First-principles data

With DFT-r2SCAN, we obtain for ThRhSi3 in I4mm a G of 67 GPa and a Young's modulus of 172 GPa.